a-InZnO (In:Zn = 2:1), O atom (bonded to 1 In and 3 Zn; 3.83 Å from the defect) at interstitial H (charge +1; as a hydroxyl; nearest metals Zn at 2.4 Å, In at 2.5 Å, Zn at 2.5 Å, In at 2.9 Å and Zn at 3.1 Å) / HSE06 on r2SCAN geometries (remark: such values missed their lab check; a learned potential made the glass) / ¹⁷O NMR quadrupolar coupling parameter C_Q 2.21 MHz
a-InGaO (In:Ga = 1:2), O atom (bonded to 3 Ga at 1.86 to 2.06 Å), defect-free quenched configuration #7 / r²SCAN (remark: such values missed their lab check; a learned potential made the glass; the sign means little, as η is near 1) / ¹⁷O NMR quadrupolar coupling parameter C_Q 4.47 MHz / asymmetry η$_{Q}$ of the quadrupole coupling tensor 0.91
a-GaZnO (Ga:Zn = 1:1), O atom (bonded to 2 Ga and 2 Zn at 1.86 to 2.21 Å), defect-free quenched configuration #3 / r²SCAN (remark: such values missed their lab check; a learned potential made the glass; the sign means little, as η is near 1) / ¹⁷O NMR quadrupolar coupling parameter C_Q -2.22 MHz / asymmetry η$_{Q}$ of the quadrupole coupling tensor 0.97
amorphous Ga$_{2}$O$_{3}$, O atom (bonded to 3 Ga; 2.82 Å from the defect) at interstitial H (charge +1; as a hydroxyl; nearest metals Ga at 2.4 Å, Ga at 2.5 Å, Ga at 2.8 Å, Ga at 3.0 Å and Ga at 3.1 Å) / r²SCAN (remark: such values missed their lab check; a learned potential made the glass; includes a lasting rearrangement of the glass) / ¹⁷O NMR quadrupolar coupling parameter C_Q 5.17 MHz / asymmetry η$_{Q}$ of the quadrupole coupling tensor 0.43
amorphous In$_{2}$O$_{3}$, O atom (neighbours In at 2.13 Å (which has 5 O), In at 2.15 Å (6 O), In at 2.25 Å (5 O), In at 2.35 Å (6 O); 2.44 Å from the defect) at an O vacancy holding one H (charge +1; as H on metal; the missing O was bonded to 4 In; nearest metals In at 2.3 Å, In at 2.4 Å, In at 2.5 Å, In at 2.6 Å and In at 3.5 Å) / LAK on r2SCAN geometries (remark: such values missed their lab check; a learned potential made the glass) / ¹⁷O NMR quadrupolar coupling parameter C_Q 2.26 MHz / asymmetry η$_{Q}$ of the quadrupole coupling tensor 0.65
a-GaZnO (Ga:Zn = 1:5), O atom (bonded to 4 Zn at 1.93 to 1.96 Å), defect-free quenched configuration #6 / r²SCAN (remark: such values missed their lab check; a learned potential made the glass; the sign means little, as η is near 1) / ¹⁷O NMR quadrupolar coupling parameter C_Q 1.40 MHz / asymmetry η$_{Q}$ of the quadrupole coupling tensor 0.93
amorphous In-Ga-Zn oxide (In:Ga:Zn = 2:1:3), O atom (bonded to 2 In and 2 Zn; 3.96 Å from the defect) at interstitial H (charge +1; as a hydroxyl; nearest metals Zn at 2.2 Å, Zn at 2.4 Å, Zn at 2.4 Å, Zn at 2.5 Å and Zn at 3.2 Å) / HSE06 on r2SCAN geometries (remark: such values missed their lab check; a learned potential made the glass; includes a lasting rearrangement of the glass) / ¹⁷O NMR quadrupolar coupling parameter C_Q 2.94 MHz
a-GaZnO (Ga:Zn = 2:1), O atom (bonded to 2 Ga and 1 Zn; 3.65 Å from the defect) at interstitial H (charge +1; as a hydroxyl; nearest metals Ga at 2.3 Å, Ga at 2.4 Å, Ga at 2.6 Å, Zn at 2.6 Å and Zn at 3.0 Å) / HSE06 on r2SCAN geometries (remark: such values missed their lab check; a learned potential made the glass) / ¹⁷O NMR quadrupolar coupling parameter C_Q 4.75 MHz
amorphous In-Ga-Zn oxide (In:Ga:Zn = 2:3:1), O atom (bonded to 2 In and 2 Ga at 1.86 to 2.29 Å), defect-free, quenched sample 7 / HSE06 on r2SCAN geometries (remark: such values missed their lab check; a learned potential made the glass) / ¹⁷O NMR quadrupolar coupling parameter C_Q 3.61 MHz
amorphous In-Ga oxide (In:Ga = 1:1), O atom (bonded to 2 In and 1 Ga at 1.83 to 2.13 Å), defect-free, quenched sample 6 / HSE06 on r2SCAN geometries (remark: such values missed their lab check; a learned potential made the glass) / ¹⁷O NMR quadrupolar coupling parameter C_Q 4.47 MHz
amorphous mixed oxide of indium, gallium and zinc in the atomic proportions 2:1:2, O atom (bonded to 2 Ga and 1 Zn at 1.84 to 1.93 Å), defect-free quenched configuration #6 / HSE06 on r2SCAN geometries (remark: such values missed their lab check; a learned potential made the glass) / ¹⁷O NMR quadrupolar coupling parameter C_Q 4.90 MHz
a-InZnO (In:Zn = 1:5), O atom (bonded to 1 In and 2 Zn; to 1 In and 3 Zn without the defect; 3.05 Å from the defect) at an O vacancy holding one H (charge +1; as H on metal; the missing O was bonded to 1 In and 3 Zn; nearest metals In at 2.0 Å, Zn at 2.1 Å, Zn at 2.3 Å, Zn at 3.1 Å and Zn at 3.2 Å) / LAK on r2SCAN geometries (remark: such values missed their lab check; a learned potential made the glass) / ¹⁷O NMR quadrupolar coupling parameter C_Q 4.86 MHz